First-principles data

MS0 gives Sr2MnMoO6 in I4/m, no. 87 (remark: doubtful: it includes the strain energy of another functional's geometry) a heat of formation of -2.60 eV/atom.

SCAN gives IrCoNi2Al4 in I4mm (remark: doubtful: it includes the strain energy of another functional's geometry) a heat of formation of -0.83 eV/atom.

PET-MAD-S 1.6+D3(BJ) (machine-learned potential) predicts that AgCd2GaS4 in I-42m, no. 121 has a heat of formation of -0.78 eV/atom.

DFT (PBEsol) gives Na2PbMnP2O8 in P-3m1, no. 164 a heat of formation of -2.08 eV/atom.